Calculated properties

The reaction LaCp3 → La(C5H5)2* + C5H5* (LaCp3 = tris(cyclopentadienyl)lanthanum) at a full inhibitor layer of butanethiol (bound by BuSH → C4H9S* + ½ H2; 5.6 per nm²) on clean TiN(100) (slab cell with a surface area of 1.78 nm²) was studied in rev-vdW-DF2//r2SCAN+rVV10 (remark: not checked against measurements; a surface atom is drawn up, over an unknown barrier; its electronic state is in doubt; the inhibitors move aside, over an unknown barrier; the reference layer relaxed to a lower form; the top may be a constrained point on the way into the layer), where its transition-state energy referenced to the reactants at infinite separation equals 8.52 eV and its transition-state destabilization by the inhibitor (positive if raised), inhibited minus uninhibited surface at their respective best sites equals 9.06 eV.
The reaction F* + MoO2Cl2 → MoO2FCl2* (bound by one of its O in the place of that F) on fluorine-functionalized amorphous HfO2 at a coverage of 6.7 F/nm² (slab cell with a surface area of 1.19 nm²) was studied in rev-vdW-DF2//r2SCAN+rVV10 (remark: r2SCAN+rVV10 missed its lab check on barriers; a lower path may exist; one patch of a glass that a learned potential made; the slab has a lower form), where its transition-state energy referenced to the reactants at infinite separation equals 0.00 eV.
Within rev-vdW-DF2//r2SCAN+rVV10, the reaction Hf(NEtMe)4 → C12H31HfN4* + H* (by C-H scission; Hf(NEtMe)4 = tetrakis(ethylmethylamido)hafnium) at a full inhibitor layer of aniline (bound by aniline → C6H6N* + ½ H2; 2.7 per nm²), less one molecule per cell, on clean tungsten (110) surface (slab cell with a surface area of 1.48 nm²) (remark: not checked against measurements; an unconfirmed saddle) is found to have a transition-state energy referenced to the reactants at infinite separation of -0.49 eV, an energy barrier with respect to the adsorbed state of 0.57 eV and a transition-state destabilization by the inhibitor (positive if raised), inhibited minus uninhibited surface at their respective best sites of 2.34 eV.
Within optB88-vdW//r2SCAN+rVV10, the reaction Ru(tmm)(CO)3 → Ru(tmm)(CO)2* + CO* (Ru(tmm)(CO)3 = tricarbonyl(trimethylenemethane)ruthenium) at a full inhibitor layer of p-toluidine (bound by toluidine → C7H8N* + ½ H2; 4.0 per nm²) on clean copper (111) surface (slab cell with a surface area of 1.48 nm²) (remark: not checked against measurements; a surface atom is drawn up, over an unknown barrier; an unconfirmed saddle; the inhibitors move aside, over an unknown barrier) is found to have a transition-state energy referenced to the reactants at infinite separation of 1.29 eV, an energy barrier with respect to the adsorbed state of 1.85 eV and a transition-state destabilization by the inhibitor (positive if raised), inhibited minus uninhibited surface at their respective best sites of 1.33 eV.